Computed values

## Ge3P4 (P-43m)
r²SCAN results
E_form: 0.03 eV atom⁻¹

## Sr2PtAl (R3m)
optB86b-vdW results
E_form: -0.65 eV atom⁻¹

## La4Ir (Pbcm), no spin
r²SCAN results
E_form: -0.40 eV atom⁻¹

## Nb5Ru (Cmmm)
r²SCAN results
E_form: -0.17 eV atom⁻¹

## Ti4N (Pmna)
r²SCAN results
E_form: -0.85 eV atom⁻¹

## Li4MnW3O12 (P1)
r2SCAN+U results
E_form: -2.27 eV atom⁻¹

## cubic Laves phase LaAl2 (Fd-3m)
r²SCAN results
E_form: -0.54 eV atom⁻¹
lab value: formation enthalpy -36.1 kcal/mol (298 K)

## Sn2Nb2O7 (P-1), no spin
r2SCANh results
E_form: -2.29 eV atom⁻¹

## SrAgP (P6_3/mmc)
HSE06 results
E_form: -0.84 eV atom⁻¹

## Sr4Ti4O11 (Amm2)
r²SCAN results
E_form: -3.32 eV atom⁻¹

## NbV3O8 (Cmmm)
HSE06 results
E_form: -2.67 eV atom⁻¹

## Ca3Pd6Bi5 (Pmmn)
r²SCAN results
E_form: -0.61 eV atom⁻¹

## LiCa2Pd3 (R-3m)
r²SCAN results
E_form: -0.64 eV atom⁻¹

## Pb6O(BO3)3Br (Pbcm)
r2SCAN+rVV10 results
E_form: -1.83 eV atom⁻¹

## BaCaV2O7 (P2_1/c)
r2SCAN+U results
E_form: -2.94 eV atom⁻¹

## Ba9Ca17ZnO27 (P3m1)
r2SCAN0 results
E_form: -2.89 eV atom⁻¹